{"compound": "Ga-doped a-Ti₀.₅₀(Si,Ge)0.50/Si₀.₅Ge₀.₅ contact (sample 7, dopant on Ge site 10 of the film, next to 3 Ti, 1 Ge and 3 Si)", "method": "r²SCAN (VASP, relaxed)", "dopant segregation energy referenced to the bulk [eV]": -0.66, "electron barrier height shift [eV]": 0.0313, "volume increase due to the dopant [Å3]": -1.40}